polar orthorhombic (Pca21) Hf0.5Zr0.5O2 with Gd on 12.5% of the cation sites and F on 6.25% of the anion sites, stress-free, one quasi-random Hf14Zr14Gd4O60F4 cell, uniform polarization reversal with the polar and spacer layers swapping roles
functional: DFT-PBEsol
remark: not checked against measurements
energy barrier for polarization reversal: 75.6 meV per formula unit
E_reversed − E_initial (dopants fixed in place): 56.8 meV per formula unit
ferroelectric polarization Ps along c, half of the total reversal 2P_s: 48.3 μC/cm2